Crystal, Space group, Theory, Result
Ni9AlSi2, P4/mmm, r2SCAN, ε_1 at 633 nm -13; dielectric loss factor ε″ at 633 nm wavelength 29
C10H9Cl4N3Pt, "P21/m, No. 11", r²SCAN + SOC, valence-band spin splitting 0.00 meV; α (VB spin splitting) 0.00 eV Å; conduction-band spin splitting Δ_c 0.00 meV; conduction-band spin-splitting constant α 0.00 eV Å
Mg3CaSiN4, "I41/a, No. 88", r2SCAN, hull distance 0.0 meV per atom; energy of cohesion 4.65 eV per atom; theoretical density 3.02 g/cm^3
AlPdNbTi, "P4mm, No. 99", r2SCAN, electron occupation of the 3p subshell per aluminum atom 2.2; E_F-referenced center of mass of the occupied Al 3p partial DOS -3.67 eV
Sn2NpTlCl8, "P-1, No. 2", r²SCAN+U, depth of the other spin channel's band edge below the valence band maximum 0.91 eV; opposite-spin conduction band edge above the CBM 0.16 eV
Sr2Ga2S5, Pbca, r2SCAN, m_e* 0.80 m_0
AlSe, "R3m, No. 160", r²SCAN+rVV10, K/G 1.62; longitudinal speed of sound 3.99 km/s; transverse sound velocity 2.32 km/s; average speed of sound 2.57 km/s; Debye characteristic temperature 262 K; minimum lattice thermal conductivity 0.56 W m-1 K-1
Ga2Ir2BaB, "P4/mmm, No. 123", r2SCAN, volume per atom 18 Å³ per atom